First-principles data

cubic BaTiO3 (space group Pm-3m) by r²SCAN+rVV10 => density 6.13 g/cc, energy relative to competing phases 5 meV per atom, cohesive energy 6.62 eV atom⁻¹ [experiment: density 6.02 g/cm³ (cubic)]
LiAl3B8 (space group P6/mmm) by r²SCAN => E_form -0.2 eV atom⁻¹
NaBa2WO4N (space group P4mm) by HSE => calculated band-gap energy 2.9 eV
AgBe3AlO5 (space group R-3m), temperature: 300 by HSE => 4ph share of the total scattering rate of heat-carrying phonons at 300 K (HSE06 phonon BTE) 6.0 %, phonon mean free path at which the normalized cumulative κL reaches 0.5 (BTE with HSE06, T = 300 K) 38.5 nm
Rb2TiIr2WO12 (space group Cm) by r²SCAN => magnetic moment per atom 0.0 μ_B/atom
CsPtIrTe3 (space group C2/m) by r²SCAN => E_form -0.5 eV atom⁻¹
LiNd2HO3 (space group Immm) by r²SCAN => compression modulus 146 GPa
YPd (space group Cmcm) by r²SCAN => transport spin polarization (negative if minority spins dominate) 0.00 %, min. plasma freq. over all directions 3.63 eV, largest plasma energy ħω_p along any direction 5.78 eV, ρ × λ 12.4 10⁻¹⁶ Ω m², best-axis resistivity scaling figure of merit ρ0 × λ 8.7 10⁻¹⁶ Ω m², ρλ along the worst axis 22.5 10⁻¹⁶ Ω m²
NaBeP (space group P4/nmm), element: P by an NMR calculation (GIPAW in r²SCAN-L, calibrated on measured shifts) => ³¹P chemical shift -364 ppm
CdZn2As2 (space group I41/acd) by r²SCAN+rVV10 => magnetic moment per atom 0.0 μ_B/atom
TiWSi4 (space group P6422) by r²SCAN => density 7.01 g/cc, energy relative to competing phases 5 meV per atom, cohesive energy 5.64 eV atom⁻¹, total DOS at the Fermi energy 0.37 per eV per atom
Sb2O3F3 (space group R32) by r²SCAN => magnetic moment per atom 0.0 μ_B/atom
La6Y5ScO18 (space group P21/c) by r²SCAN => V/N 15 Å³/atom
rhombohedral GeSe (space group R3m), temperature: 300, bands: hse06, carriers: holes, doping: 19 by phonons at Γ and the response to a field (r²SCAN+rVV10) => AMSET input static dielectric constant ε0 59.1, effective PO phonon energy ħω_PO 23 meV
ilmenite-type TiSnO3 by MS2 => V/N 16 Å³/atom
TiRuTe (space group F-43m) by r²SCAN+rVV10 => E_form -0.7 eV atom⁻¹